Formula & Space group & Case & Functional & Result \\
\hline
BiScO3 & #221 & lattice parameters set to BiAlO3 values & PW91 & calculated band gap 1.25 eV \\
AuCuSn2 & #156 & - & MACE-MPA-0 (machine-learned potential) & formation energy -0.11 eV/atom \\
half-Heusler YNiBi & #216 & - & GGA-PBEsol & volume 21.7 Å³/atom \\
RbPbI2Br & #47 & P21/m before relaxation & PET-OMat-S (machine-learned potential) & energy relative to the Pmmm structure 0.00 meV/atom \\
Tl2SnCl6 & Fm-3m & at 1 GPa & GLLB-SC & hole mass (harmonic mean over directions) 1.036 m_e \\
ordered Sn0.25Ge0.625Si0.125 & #156 & - & rSCAN & formation energy 0.08 eV/atom \\
Ge2SbScTe5 & #156 & (0001) biaxial strain, ε∥ = +3.6%, ε⊥ = 0 & PBE0 & calculated band gap 1.20 eV \\
ZrHg3 & #221 & - & PET-MAD-S 1.6 (machine-learned potential) & formation energy -0.11 eV/atom \\